{"compound": "K3Sr2PdO6", "space_group": "#12", "method": "DFT-r2SCAN", "computed band gap [eV]": 0.00}
{"compound": "Fe2PSe3", "space_group": "#6", "method": "DFT-r2SCAN", "resistivity times mean free path along worst axis [×10⁻¹⁶ Ω m²]": 263}
{"compound": "FeSn2(CN)6", "space_group": "P-3", "method": "r2SCAN+rVV10", "field gradient Vzz (N) [×10²¹ V/m²]": -3.71, "field gradient's asymmetry (N)": 0.17, "quadrupole coupling size (N) [MHz]": 1.83, "highest NQR line (N) [MHz]": 1.45}
{"compound": "Mg3Al11", "space_group": "#71", "method": "DFT-r2SCAN", "reflectance (450 nm) [%]": 85, "reflectance (550 nm) [%]": 85, "reflectance (633 nm) [%]": 83, "reflectance (650 nm) [%]": 83}
{"compound": "Ti2Ga3", "space_group": "P4/m", "method": "DFT-r2SCAN", "interband ε2 (3 eV)": 16, "interband ε2 (5 eV)": 17}
{"compound": "V5WAl2", "space_group": "#55", "method": "DFT-r2SCAN", "net moment [μB per atom]": 0.09}
{"compound": "Li3AmO4", "space_group": "I4/mmm", "method": "DFT-r2SCAN", "nearest neighbours (Am–O) [Å]": 1.98, "nearest neighbours (Li–O) [Å]": 2.09}
{"compound": "K2CuHgF6", "space_group": "#87", "method": "DFT-HSE06", "computed band gap [eV]": 3.66}